First-principles data

transition-state theory with Eckart tunneling on PW6B95-D3(BJ)//ωB97X-D3(BJ) run on protonolysis reaction MoOCl3F(g) + HF(g) → MoOCl2F2(g) + HCl(g) (remark: the same calculation in ωB97M-V missed its lab check on rates) finished: log₁₀ of the rate coefficient in cm³ molecule⁻¹ s⁻¹ at 100 °C in the high-pressure limit = -18.0, log₁₀ of the rate coefficient in cm³ molecule⁻¹ s⁻¹ at 200 °C in the high-pressure limit = -17.0, log₁₀ of the rate coefficient in cm³ molecule⁻¹ s⁻¹ at 300 °C in the high-pressure limit = -16.4, log₁₀ of the rate coefficient in cm³ molecule⁻¹ s⁻¹ at 400 °C in the high-pressure limit = -15.9
transition-state theory with Eckart tunneling on CCSD(T)//ωB97X-D3(BJ) run on protonolysis reaction W(CH3O)F5(g) + CH3OH(g) → W(CH3O)2F4(g) + HF(g) (remark: the same calculation in ωB97M-V missed its lab check on rates; its basis overbinds saddles with such heavy atoms, so the barrier is probably too low) finished: log₁₀ of the rate coefficient in cm³ molecule⁻¹ s⁻¹ at 100 °C in the high-pressure limit = -22.3, log₁₀ of the rate coefficient in cm³ molecule⁻¹ s⁻¹ at 200 °C in the high-pressure limit = -20.9, log₁₀ of the rate coefficient in cm³ molecule⁻¹ s⁻¹ at 300 °C in the high-pressure limit = -19.9, log₁₀ of the rate coefficient in cm³ molecule⁻¹ s⁻¹ at 400 °C in the high-pressure limit = -19.2